formula & symmetry & case & theory & remark & result \\
\hline
MgI2O6 & P21 & F substituting for O (site 1 of 6), 8.33% F & PBE & - & net spin magnetization integrated over the cell 1 μB \\
ordered In$_{0.25}$Ga$_{0.75}$Se & P3m1, no. 156 & neutral In-site vacancy, -1% biaxial strain in the (0001) plane, 32-atom supercell & PBE+D3(BJ) & doubtful: the moment doesn't fit the electron count, so bands are partly filled on this k-mesh & net spin magnetization integrated over the cell 0.778 μB; highest spin moment of any atom 0.163 μB \\
Ge11Si & P3m1 & neutral Cu interstitial, 36-atom cell & PBEsol & doubtful & net spin magnetization integrated over the cell 0.234 μB; highest spin moment of any atom 0.031 μB \\
3R-molybdenum ditelluride & - & Mo-site Fe, 14.3% Fe doping & optB88-vdW & - & net spin magnetization integrated over the cell 2 μB; highest spin moment of any atom 1.837 μB \\
MgPbI$_4$ & P$\bar{3}$m1, no. 164 & neutral Mg-site vacancy, 24 atoms/cell & PBE+D3(BJ) & doubtful: the moment doesn't fit the electron count, so bands are partly filled on this k-mesh & net spin magnetization integrated over the cell 1.875 μB; highest spin moment of any atom 0.169 μB \\
HgMg4ZnS4Se2 & Cm & Bi substituting for S (site 1 of 4), 1 in 8 & PBE+U & - & net spin magnetization integrated over the cell 0.998 μB; highest spin moment of any atom 0.322 μB \\
ordered MgGe$_{0.5}$Si$_{0.5}$O$_3$ & R3, no. 146 & Si-site Ga, 1 of 4 replaced & r2SCAN & doubtful: the cells may be in different spin or electronic states, so their differences needn't come from the stated change & net spin magnetization integrated over the cell 0.000 μB; highest spin moment of any atom 0.000 μB \\
ZrSnS$_2$Se$_2$ & P3m1, no. 156 & S-site As (site 1 of 2), 12.5% As doping & PBE+D3(BJ) & doubtful & net spin magnetization integrated over the cell 0.390 μB; highest spin moment of any atom 0.064 μB \\
AlF$_3$ (aluminum trifluoride) & Pm$\bar{3}$m, no. 221 & neutral F self-interstitial, 32 atoms/cell & PBEsol & doubtful & net spin magnetization integrated over the cell 1 μB \\
YGe$_2$NbO$_8$ & I$\bar{4}$, no. 82 & Ge-site In (site 1 of 2), 1 of 4 replaced & SCAN & - & net spin magnetization integrated over the cell 1 μB; highest spin moment of any atom 0.139 μB \\
ordered Mg$_{0.8}$Zn$_{0.2}$O & R$\bar{3}$m, no. 166 & O-site F (site 3 of 3), 1 of 20 replaced & r2SCAN & doubtful & net spin magnetization integrated over the cell 0.125 μB; highest spin moment of any atom 0.008 μB \\
ordered Al$_{0.5}$Ga$_{0.5}$B$_2$N$_3$ & Pm, no. 6 & B-site Zn (site 1 of 4), 1 of 8 replaced & LDA & doubtful & net spin magnetization integrated over the cell 0.414 μB; highest spin moment of any atom 0.112 μB \\
ordered In$_{0.5}$Al$_{0.5}$N & P3m1, no. 156 & neutral N-site vacancy (next to 4 In), 32 atoms/cell & PBEsol & doubtful: the moment doesn't fit the electron count, so bands are partly filled on this k-mesh & net spin magnetization integrated over the cell 0.559 μB; highest spin moment of any atom 0.053 μB \\
ordered Ga$_{0.5}$Al$_{0.5}$N & P3m1, no. 156 & neutral Ga self-interstitial, 36 atoms/cell & LDA & doubtful & net spin magnetization integrated over the cell 0.481 μB; highest spin moment of any atom 0.234 μB \\
ordered In$_{0.25}$Ga$_{0.25}$Al$_{0.5}$N & P$\bar{4}$2m, no. 111 & In-site Sn, 1 of 4 replaced & PBE & doubtful & net spin magnetization integrated over the cell 0.000 μB; highest spin moment of any atom 0.000 μB \\
LiGeTaO$_5$ & C2/c, no. 15 & Li-site Co, 1 of 4 replaced & PBEsol & - & net spin magnetization integrated over the cell 2 μB; highest spin moment of any atom 1.981 μB \\